First-principles data

r²SCAN+D4 predicts that substitutional Cu on the Ag site in AgAl3As2Te2 in P-4m2, tetragonal (1-in-4 replacement) (remark: doubtful: it includes the strain energy of another functional's geometry) has a substitution energy E_sub of 0.05 eV.

GGA-PBEsol gives AuGaZr in F-43m, cubic a CBM effective mass of 0.37 m_e.

GGA-PBEsol gives Si2Zr3 in P4/mbm, tetragonal a mean atomic volume of 18.2 Å³ per atom.

HSE predicts that substitutional Ag on the Pd site (4-fold site) in Ba2Pd3Sb4Y in C222, orthorhombic (1-in-9 replacement) has a density of states N(E) averaged over approximately EF ± 0.4 eV of 0.238 states/eV per atom.